At the MACE-MPA-0 (machine-learned potential) level, MnZn2InN in P4/mmm shows a lowest zone-center optical phonon frequency (negative if imaginary) of -101.6 cm-1.

At the r²SCAN level, W6Cu7 in R-3m (+3% uniaxial strain along [1-100]) shows a cell volume per atom of 13.4 Å³ per atom.

According to HSE, TiNi2Ga in P4/mmm has a C13 of 119.7 GPa, a C33 of 233.8 GPa, a C44 of 65.38 GPa, a Poisson's ratio (Hill) of 0.329, a longitudinal sound speed in the polycrystalline material of 5.680 km s⁻¹ and a vt (polycrystal) of 2.865 km s⁻¹.

At the N12 level, C8H8N18O8 in P-1 shows a harmonic average of the effective mass of holes over crystal directions of 5.868 m₀.

At the GGA-PBEsol level, Ge10SiC in Cm (at 2 gigapascals) shows an average DOS within approximately ±0.4 eV of the Fermi level of 0.113 states/eV per atom.

At the PET-OMat-S (machine-learned potential) level, Pb3S2Te in C2/m (C2/m atomic arrangement) shows a bulk modulus B0 of 46 GPa.

At the TASK level, RbLiCuAs in P21/m ((001) plane strained biaxially by +3%, remaining dimensions unchanged) shows a theoretical minimum direct band gap of 1.366 eV.

According to PET-OMat-S (machine-learned potential), Sr4Rh3P in Pmm2 has an enthalpy of formation of -0.48 eV atom⁻¹.

At the PET-OMat-S (machine-learned potential) level, Pt3Pd4Sn in C2/m shows an arithmetic mean of the Voigt and Reuss shear moduli of 41.20 GPa, a Young's modulus E in the Hill approximation of 115.0 GPa, a Poisson's ratio (Hill) of 0.395, a longitudinal sound speed in the polycrystalline material of 4.022 km s⁻¹, a vt (polycrystal) of 1.674 km s⁻¹ and a ΘD (elastic) of 224.0 K.

According to rev-vdW-DF2, Mo4SeTe7 in P3m1 (-1.2% biaxial strain in the (0001) plane) has a ΔE vs. the undeformed cell of 3.746 meV per atom and a ⟨σ∥⟩ (tension positive) of -1.941 GPa.

According to HSE03, Cs2CuIrCl6 in Fm-3m has a theoretical minimum direct band gap of 1.729 eV.

According to vdW-DF2, Sc2Ru4GaSn in P4/mmm has an average DOS within approximately ±0.2 eV of the Fermi level of 1.195 states/eV per atom.